Task: estimate the r²SCAN result for a Ga atom (bonded to 4 O; 3.86 Å from the defect) at interstitial H (charge -1; as H on metal; nearest metals Ga at 1.6 Å, Zn at 2.0 Å, Ga at 3.1 Å, Zn at 3.1 Å and Zn at 3.2 Å) in non-crystalline Ga-Zn oxide of metal composition Ga:Zn = 5:1 (remark: not checked against measurements; a learned potential made the glass; usually not the lowest form at this charge; includes a lasting rearrangement of the glass; without the cell's charged background, about 0.2 eV higher per unit of positive charge; with the core hole its sign may differ).
Answer: initial-state gallium 1s core-electron binding energy minus its mean value in the film without defects -0.38 eV and defect-induced initial-state shift in the Ga 1s binding energy of the same atom -0.14 eV

Q: What does r²SCAN give for a Ga atom (bonded to 4 O; 3.10 Å from the defect) at an O vacancy holding two H (charge +2; as one H on metal and a hydroxyl; the missing O was bonded to 2 Ga and 1 Zn; nearest metals Ga at 1.7 Å, Zn at 2.0 Å, Ga at 2.5 Å, Zn at 2.9 Å and Ga at 3.1 Å) in amorphous Ga-Zn oxide (Ga:Zn = 2:1) (remark: not checked against measurements; a learned potential made the glass; includes a lasting rearrangement of the glass; without the cell's charged background, about 0.2 eV higher per unit of positive charge; with the core hole its sign may differ)?
A: The initial-state gallium 1s core-electron binding energy minus its mean value in the film without defects is -0.25 eV and the defect-induced initial-state shift in the Ga 1s binding energy of the same atom is -0.05 eV.

Task: estimate the r²SCAN result for a Ga atom (bonded to 4 O; 3.87 Å from the defect) (the higher in shift of 2 such) at an O vacancy (charge +2; the missing O was bonded to 3 Ga; nearest metals Ga at 1.8 Å, Ga at 1.9 Å, Ga at 3.3 Å, Ga at 3.5 Å and Ga at 3.6 Å) in non-crystalline In-Ga oxide of metal composition In:Ga = 1:5 (remark: not checked against measurements; a learned potential made the glass; includes a lasting rearrangement of the glass; without the cell's charged background, about 0.2 eV higher per unit of positive charge; with the core hole its sign may differ).
Answer: initial-state gallium 1s core-electron binding energy minus its mean value in the film without defects 0.72 eV and defect-induced initial-state shift in the Ga 1s binding energy of the same atom 0.79 eV

Task: estimate the r²SCAN result for a Ga atom (neighbours O at 1.82, 1.86, 1.88 and 1.88 Å; nearest metal Ga at 2.98 Å) in non-crystalline In-Ga oxide of metal composition In:Ga = 1:2 (quenched, defect-free, sample ID 5) (remark: not checked against measurements; a learned potential made the glass).
Answer: initial-state gallium 1s core-electron binding energy minus its mean value in the film without defects -0.09 eV